monoclinic GeP, carbon incorporated on the phosphorus sublattice, 4i position, fractional coordinates 0.34, 0, 0.32 by r2SCAN+rVV10 with HSE06 band edges → transition level ε(0/−) measured from the VBM 0.31 eV, transition level ε(0/−) measured down from the CBM 0.80 eV
ordered Mg$_{0.2}$Cd$_{0.8}$S (I$\bar{4}$), vacant magnesium site by HSE06 hybrid DFT → transition level ε(2+/0) measured from the VBM 0.85 eV, transition level ε(2+/0) measured down from the CBM 1.73 eV, transition level ε(0/2−) measured from the VBM 1.29 eV, transition level ε(0/2−) measured down from the CBM 1.29 eV
HfSiO4 (I41/amd), B on Si's site next to P on Si's site by r2SCAN meta-GGA (remark: some electrons of B_Si–P_Si(-4) may be the host's own; B_Si–P_Si(-4) may not be converged) → transition level ε(2−/4−) measured from the VBM 5.77 eV
NASICON-type RbZr$_{2}$(PO$_{4}$)$_{3}$, nitrogen incorporated on the oxygen sublattice, Wyckoff position 36f (0.05, 0.21, 0.2) by r2SCAN with HSE06 band edges → transition level ε(+/0) measured from the VBM 1.63 eV, transition level ε(+/0) measured down from the CBM 4.70 eV, transition level ε(0/−) measured from the VBM 2.61 eV, transition level ε(0/−) measured down from the CBM 3.72 eV